Task: estimate the r²SCAN+rVV10 result for the reaction SiH3CH3(g) → SiH2CH3* + H* (dissociative adsorption) at the two atoms of one dimer (bare Si and bare Si) on clean Si(001)-(2×1) under +3.0% biaxial strain (2.51 nm² cell) (remark: not checked against measurements).
Answer: energy of adsorption before reaction, with negative values for bound states -0.62 eV and E(product) − E(separated reactants) -2.40 eV

Task: estimate the r²SCAN+rVV10 result for the reaction SiH3Cl(g) → SiH3* + Cl* (dissociative adsorption) at neighbouring atoms of two dimers in one row (bare Ge and bare Ge) on otherwise H-terminated Si(001)-(2×1) (2.36 nm² cell) (remark: not checked against measurements).
Answer: energy of adsorption before reaction, with negative values for bound states -0.36 eV and E(product) − E(separated reactants) -1.91 eV